DFT results

Task: estimate the r²SCAN+rVV10//rev-vdW-DF2 result for the reaction Rh(EtCp)(cod)* → Rh(cyclo[C(CHCH3)CHCHCHCH])(cod)* + H* on Rh(211) precovered with 7.9 O per nm² (1.78 nm² cell, cod: 1,5-cyclooctadiene) (remark: the same calculation in rev-vdW-DF2 missed its lab check on clean surfaces' barriers; the barrier may be too high, as the path starts above the reactants' lowest state; the surface itself rearranges; the layer rearranges into a higher form than its reference, and a lower one may exist; the slab's lower magnetic state isn't used; it binds differently on the clean surface).
Answer: ΔE_TS relative to the clean surface (gas-phase reference for both) 2.88 eV

Q: What does r²SCAN+rVV10//rev-vdW-DF2 give for the reaction Pt(CH3)3(Cp)* → Pt(cyclo[CCHCHCHCH])(CH3)3* + H* on Si-terminated PtSi(011) (axes b < a < c) precovered with 17.7 Pt per nm² (1.58 nm² cell) (remark: the same calculation in rev-vdW-DF2 missed its lab check on clean surfaces' barriers; the surface itself rearranges; the clean surface was searched harder than the layer; it binds differently on the clean surface)?
A: The ΔE_TS relative to the clean surface (gas-phase reference for both) is -0.75 eV.

Q: What does r²SCAN+rVV10//rev-vdW-DF2 give for the reaction SiH3N(CH3)2* → SiH2N(CH3)2* + H* on Co/Si-terminated CoSi(100) precovered with 8.5 Cl per nm² (1.17 nm² cell) (remark: the same calculation in rev-vdW-DF2 missed its lab check on clean surfaces' barriers; the surface itself rearranges; the energy of spin polarization is rev-vdW-DF2's; the layer rearranges into a higher form than its reference, and a lower one may exist; the slab's lower magnetic state isn't used; it binds differently on the clean surface)?
A: The ΔE_TS relative to the clean surface (gas-phase reference for both) is 2.46 eV.

Q: What does optB88-vdW//rev-vdW-DF2 give for the reaction SiH2I2* → SiH2I* + I* on Si-terminated tetragonal MoSi2(112) precovered with 3.6 (Cp) per nm² (lateral cell area: 1.65 nm²) (remark: the same calculation in rev-vdW-DF2 missed its lab check on clean surfaces' barriers; the layer rearranges into a higher form than its reference, and a lower one may exist; the search may have missed a lower arrangement of the layer; the clean surface's cell may differ in width)?
A: The ΔE_TS relative to the clean surface (gas-phase reference for both) is 1.03 eV.